First-principles data

Within HSE06 + SOC, electrons as charge carriers in Y₄TiO₄Se₄ (space group C2/m, no. 12) is found to have a Seebeck coefficient at 600 K (doping 1e+18 per cm³) of -628 μV/K, a Seebeck coefficient at 600 K (doping 1e+19 per cm³) of -429 μV/K, a Seebeck coefficient at 600 K (doping 1e+20 per cm³) of -231 μV/K and a Seebeck coefficient at 600 K (doping 1e+21 per cm³) of -27 μV/K.